First-principles data

formula & space group & case & functional & remark & result \\
\hline
NbV4Co & F-43m & - & DFT-LDA & - & density of states within about 0.2 eV of the Fermi level 1.377 states/eV per atom; spin polarisation near the Fermi level 2.30 %; largest spin moment on one atom 0.554 μB \\
Zn2Sn2BiAsSb2 & P1 & -1.2% uniaxial strain along [001] & DFT (PBEsol) & - & density of states within about 0.2 eV of the Fermi level 0.041 states/eV per atom; energy relative to the unstrained cell 0.888 meV/atom; uniaxial stress, positive in tension -0.748 GPa \\
Mo$_2$Co$_5$Rh & Amm2 & - & DFT (PBEsol) & - & density of states within about 0.2 eV of the Fermi level 0.787 states/eV per atom; spin polarisation near the Fermi level -0.50 %; largest spin moment on one atom 0.483 μB \\
Cd4Pd2GaAl & P-6m2 & +2.4% biaxial strain in the (0001) plane, other dimensions held & DFT (PBEsol) & - & density of states within about 0.2 eV of the Fermi level 0.246 states/eV per atom; mean in-plane stress, positive in tension 5.535 GPa \\
Pd₃TeSSe₄ & #156 & +0.5% equibiaxial strain in (0001) & rev-vdW-DF2 & - & density of states within about 0.2 eV of the Fermi level 0.449 states/eV per atom; energy relative to the unstrained cell 0.421 meV/atom; mean in-plane stress, positive in tension 0.638 GPa \\
Ti2NbAl5 & I4/mmm & - & r2SCAN+rVV10 & - & density of states within about 0.2 eV of the Fermi level 0.570 states/eV per atom \\
BaPbAu$_2$As$_2$ & P$\bar{3}$m1 & +1.6% biaxial strain in the (11-20) plane, other dimensions held & r2SCAN meta-GGA & - & density of states within about 0.2 eV of the Fermi level 0.147 states/eV per atom; energy relative to the unstrained cell 5.149 meV/atom; mean in-plane stress, positive in tension 2.064 GPa \\
FeMn & R-3m & - & BEEF-vdW & not the ground state; doubtful & density of states within about 0.2 eV of the Fermi level 1.785 states/eV per atom; mean Fermi velocity 2.922 10⁵ m/s; energy relative to the Pmma structure 85.35 meV/atom \\
Zr$_4$N$_3$ & R3m & +1.6% biaxial strain in the (0001) plane & LAK & doubtful: the average over energy may be far from the value at the Fermi level itself, and can even change the other way & density of states within about 0.2 eV of the Fermi level 0.642 states/eV per atom \\
Fe$_5$Co$_4$Pd & P4/mmm & - & DFT (PBEsol) & - & density of states within about 0.2 eV of the Fermi level 0.754 states/eV per atom; spin polarisation near the Fermi level -61.54 %; largest spin moment on one atom 2.818 μB \\
Sc$_4$BiS$_3$ & I4/mmm & +1% uniaxial strain along [110] & r2SCAN meta-GGA & - & density of states within about 0.2 eV of the Fermi level 0.476 states/eV per atom; energy relative to the unstrained cell 0.599 meV/atom; uniaxial stress, positive in tension 1.011 GPa \\
MnFePt$_2$Ni$_4$ & Pmm2 & - & BEEF-vdW & - & density of states within about 0.2 eV of the Fermi level 0.740 states/eV per atom; spin polarisation near the Fermi level -33.10 %; largest spin moment on one atom 3.449 μB \\
Pt$_2$Cu$_3$Ag$_2$ & R3m & - & vdW-DF2 & - & density of states within about 0.2 eV of the Fermi level 0.341 states/eV per atom \\
ZrZnPbAl & Pmmm & -1.6% biaxial strain in the (001) plane & DFT (PBEsol) & - & density of states within about 0.2 eV of the Fermi level 0.425 states/eV per atom; energy relative to the unstrained cell 3.846 meV/atom; mean in-plane stress, positive in tension -1.992 GPa \\
In$_2$GaP$_2$As & Immm & at 15 GPa & MS2 & - & density of states within about 0.2 eV of the Fermi level 0.428 states/eV per atom \\
CoAgCu$_3$ & R3m & -3% biaxial strain in the (0001) plane & r2SCAN meta-GGA & - & density of states within about 0.2 eV of the Fermi level 0.395 states/eV per atom; spin polarisation near the Fermi level -33.83 %; largest spin moment on one atom 1.936 μB; mean in-plane stress, positive in tension -11.95 GPa \\